Task: estimate the DFT (r2SCAN) result for a Zn atom (bonded to 4 O; 3.65 Å from the defect) at an O vacancy holding one H (charge -1; as H on metal; the missing O was bonded to 2 Ga and 2 Zn; nearest metals Ga at 1.5 Å, Ga at 1.6 Å, Zn at 1.9 Å, Zn at 2.4 Å and Zn at 2.9 Å) in amorphous Ga-Zn oxide (Ga:Zn = 1:1) (remark: not checked against measurements; a learned potential made the glass; metals trap two of the electrons, and in HSE06 such forms are almost never as stable as charge +1; without the cell's charged background, about 0.2 eV higher per unit of positive charge; with the core hole its sign may differ).
Answer: initial-state Zn 1s binding-energy shift (relative to its element's mean in the defect-free film) -0.11 eV and initial-state Zn 1s binding-energy shift (relative to the same atom without the defect) 0.22 eV

Q: What does DFT (r2SCAN) give for a Zn atom (bonded to 4 O; 3.47 Å from the defect) at interstitial H (charge -1; as a hydroxyl; nearest metals Zn at 2.5 Å, Zn at 2.6 Å, In at 2.6 Å, In at 2.8 Å and Ga at 2.8 Å) in a-InGaZnO (In:Ga:Zn = 2:1:1) (remark: not checked against measurements; a learned potential made the glass; metals trap two of the electrons, and in HSE06 such forms are almost never as stable as charge +1; includes a lasting rearrangement of the glass; without the cell's charged background, about 0.2 eV higher per unit of positive charge; with the core hole its sign may differ)?
A: The initial-state Zn 1s binding-energy shift (relative to its element's mean in the defect-free film) is 0.05 eV and the initial-state Zn 1s binding-energy shift (relative to the same atom without the defect) is -0.05 eV.

Q: What does DFT (r2SCAN) give for a Zn atom (bonded to 4 O; 2.25 Å from the defect) at an O vacancy (charge +2; the missing O was bonded to 4 Zn; nearest metals Zn at 1.9 Å, Zn at 2.3 Å, Zn at 2.3 Å, Zn at 2.6 Å and Zn at 3.1 Å) in indium zinc oxide (amorphous, 1 In per 5 Zn) (remark: not checked against measurements; a learned potential made the glass; without the cell's charged background, about 0.2 eV higher per unit of positive charge; with the core hole its sign may differ)?
A: The initial-state Zn 1s binding-energy shift (relative to its element's mean in the defect-free film) is -0.19 eV and the initial-state Zn 1s binding-energy shift (relative to the same atom without the defect) is 0.13 eV.

Task: estimate the DFT (r2SCAN) result for a Zn atom (bonded to 4 O; 2.25 Å from the defect) at interstitial H (charge -1; as a hydroxyl; nearest metals Zn at 2.2 Å, Ga at 2.3 Å, Zn at 2.5 Å, Zn at 2.6 Å and Zn at 2.7 Å) in gallium zinc oxide (amorphous, 1 Ga per 5 Zn) (remark: not checked against measurements; a learned potential made the glass; metals trap two of the electrons, and in HSE06 such forms are almost never as stable as charge +1; includes a lasting rearrangement of the glass; without the cell's charged background, about 0.2 eV higher per unit of positive charge; with the core hole its sign may differ).
Answer: initial-state Zn 1s binding-energy shift (relative to its element's mean in the defect-free film) -0.54 eV and initial-state Zn 1s binding-energy shift (relative to the same atom without the defect) 0.06 eV

Task: estimate the DFT (r2SCAN) result for a Zn atom (bonded to 4 O; 3.37 Å from the defect) at interstitial H (charge +1; as a hydroxyl; nearest metals Ga at 2.4 Å, Zn at 2.4 Å, Zn at 2.6 Å, Ga at 3.2 Å and Zn at 3.4 Å) in a-InGaZnO (In:Ga:Zn = 1:3:6) (remark: not checked against measurements; a learned potential made the glass; without the cell's charged background, about 0.2 eV higher per unit of positive charge; with the core hole its sign may differ).
Answer: initial-state Zn 1s binding-energy shift (relative to its element's mean in the defect-free film) -0.20 eV and initial-state Zn 1s binding-energy shift (relative to the same atom without the defect) 0.01 eV

Task: estimate the DFT (r2SCAN) result for a Zn atom (bonded to 4 O; 3.15 Å from the defect) (the lower in shift of 2 such) at interstitial H (charge +1; as a hydroxyl; nearest metals Ga at 2.4 Å, Zn at 2.4 Å, Zn at 2.6 Å, Zn at 2.9 Å and Zn at 3.2 Å) in a-InGaZnO4 cooled at a rate of 270 × 10¹² K/s (remark: not checked against measurements; a learned potential made the glass; without the cell's charged background, about 0.2 eV higher per unit of positive charge; with the core hole its sign may differ).
Answer: initial-state Zn 1s binding-energy shift (relative to its element's mean in the defect-free film) -0.17 eV and initial-state Zn 1s binding-energy shift (relative to the same atom without the defect) 0.12 eV

Q: What does DFT (r2SCAN) give for a Zn atom (bonded to 4 O; 3.38 Å from the defect) at interstitial H (charge -1; as a hydroxyl; nearest metals Ga at 2.4 Å, In at 2.7 Å, In at 2.8 Å, Ga at 3.1 Å and Zn at 3.4 Å) in a-InGaZnO (In:Ga:Zn = 1:3:2) (remark: not checked against measurements; a learned potential made the glass; metals trap two of the electrons, and in HSE06 such forms are almost never as stable as charge +1; without the cell's charged background, about 0.2 eV higher per unit of positive charge; with the core hole its sign may differ)?
A: The initial-state Zn 1s binding-energy shift (relative to its element's mean in the defect-free film) is 0.17 eV and the initial-state Zn 1s binding-energy shift (relative to the same atom without the defect) is 0.15 eV.

Q: What does DFT (r2SCAN) give for a Zn atom (bonded to 4 O; 3.66 Å from the defect) at an O vacancy (charge 0; the missing O was bonded to 4 Zn; nearest metals Zn at 1.5 Å, Zn at 1.8 Å, Zn at 1.9 Å, Zn at 3.2 Å and Zn at 3.3 Å) in a-InGaZnO (In:Ga:Zn = 1:1:4) (remark: not checked against measurements; a learned potential made the glass; with the core hole its sign may differ)?
A: The initial-state Zn 1s binding-energy shift (relative to its element's mean in the defect-free film) is -0.13 eV and the initial-state Zn 1s binding-energy shift (relative to the same atom without the defect) is -0.08 eV.

Task: estimate the DFT (r2SCAN) result for a Zn atom (neighbours O at 1.96, 1.98 and 2.15 Å; H at 1.61 Å; nearest metal Zn at 2.89 Å; 1.61 Å from the defect) at an O vacancy holding two H (charge 0; as two H on metals; the missing O was bonded to 2 In and 1 Zn; nearest metals Zn at 1.9 Å, In at 2.0 Å, In at 2.1 Å, In at 3.1 Å and In at 3.4 Å) in amorphous In-Zn oxide (In:Zn = 1:1) (remark: not checked against measurements; a learned potential made the glass; includes a lasting rearrangement of the glass; with the core hole its sign may differ).
Answer: initial-state Zn 1s binding-energy shift (relative to its element's mean in the defect-free film) 0.76 eV and initial-state Zn 1s binding-energy shift (relative to the same atom without the defect) 0.67 eV

Task: estimate the DFT (r2SCAN) result for a Zn atom (bonded to 4 O; 3.85 Å from the defect) at an O vacancy (charge +2; the missing O was bonded to 1 In, 1 Ga and 1 Zn; nearest metals Zn at 2.1 Å, Ga at 2.4 Å, In at 2.5 Å, In at 3.0 Å and Zn at 3.0 Å) in a-InGaZnO (In:Ga:Zn = 4:2:3) (remark: not checked against measurements; a learned potential made the glass; without the cell's charged background, about 0.2 eV higher per unit of positive charge; with the core hole its sign may differ).
Answer: initial-state Zn 1s binding-energy shift (relative to its element's mean in the defect-free film) 0.26 eV and initial-state Zn 1s binding-energy shift (relative to the same atom without the defect) 0.33 eV

Q: What does DFT (r2SCAN) give for a Zn atom (bonded to 4 O; 2.12 Å from the defect) at an O vacancy (charge +2; the missing O was bonded to 4 Zn; nearest metals Zn at 2.1 Å, Zn at 2.4 Å, Zn at 2.5 Å, Zn at 2.9 Å and Ga at 3.0 Å) in gallium zinc oxide (amorphous, 1 Ga per 2 Zn) (remark: not checked against measurements; a learned potential made the glass; includes a lasting rearrangement of the glass; without the cell's charged background, about 0.2 eV higher per unit of positive charge; with the core hole its sign may differ)?
A: The initial-state Zn 1s binding-energy shift (relative to its element's mean in the defect-free film) is 0.51 eV and the initial-state Zn 1s binding-energy shift (relative to the same atom without the defect) is 0.43 eV.

Q: What does DFT (r2SCAN) give for a Zn atom (bonded to 4 O; 3.63 Å from the defect) at an O vacancy (charge +2; the missing O was bonded to 2 In and 1 Zn; nearest metals In at 2.3 Å, Zn at 2.3 Å, In at 2.7 Å, Zn at 2.8 Å and Zn at 2.9 Å) in amorphous In-Zn oxide (In:Zn = 1:3) (remark: not checked against measurements; a learned potential made the glass; without the cell's charged background, about 0.2 eV higher per unit of positive charge; with the core hole its sign may differ)?
A: The initial-state Zn 1s binding-energy shift (relative to its element's mean in the defect-free film) is 0.04 eV and the initial-state Zn 1s binding-energy shift (relative to the same atom without the defect) is 0.28 eV.

Q: What does DFT (r2SCAN) give for a Zn atom (bonded to 4 O; 3.58 Å from the defect) at an O vacancy (charge 0; the missing O was bonded to 2 In and 2 Zn; nearest metals Zn at 1.7 Å, In at 1.8 Å, In at 2.5 Å, Zn at 2.6 Å and Zn at 3.5 Å) in a-InGaZnO (In:Ga:Zn = 1:1:2) (remark: not checked against measurements; a learned potential made the glass; with the core hole its sign may differ)?
A: The initial-state Zn 1s binding-energy shift (relative to its element's mean in the defect-free film) is 0.12 eV and the initial-state Zn 1s binding-energy shift (relative to the same atom without the defect) is 0.19 eV.

Q: What does DFT (r2SCAN) give for a Zn atom (neighbours O at 1.99, 1.99 and 2.00 Å; H at 1.78 Å; nearest metal In at 3.10 Å; 1.78 Å from the defect) at an O vacancy holding one H (charge +1; as H on metal; the missing O was bonded to 1 In and 3 Zn; nearest metals In at 2.0 Å, Zn at 2.1 Å, Zn at 2.2 Å, Zn at 2.7 Å and Zn at 3.2 Å) in a-InGaZnO (In:Ga:Zn = 3:1:1) (remark: not checked against measurements; a learned potential made the glass; without the cell's charged background, about 0.2 eV higher per unit of positive charge; with the core hole its sign may differ)?
A: The initial-state Zn 1s binding-energy shift (relative to its element's mean in the defect-free film) is 0.93 eV and the initial-state Zn 1s binding-energy shift (relative to the same atom without the defect) is 0.82 eV.

Q: What does DFT (r2SCAN) give for a Zn atom (bonded to 4 O; 3.53 Å from the defect) at an O vacancy (charge 0; the missing O was bonded to 2 In and 1 Ga; nearest metals Ga at 1.5 Å, In at 1.8 Å, In at 2.5 Å, Ga at 3.4 Å and Zn at 3.5 Å) in amorphous In-Ga-Zn oxide (In:Ga:Zn = 3:1:2) (remark: not checked against measurements; a learned potential made the glass; with the core hole its sign may differ)?
A: The initial-state Zn 1s binding-energy shift (relative to its element's mean in the defect-free film) is -0.32 eV and the initial-state Zn 1s binding-energy shift (relative to the same atom without the defect) is 0.01 eV.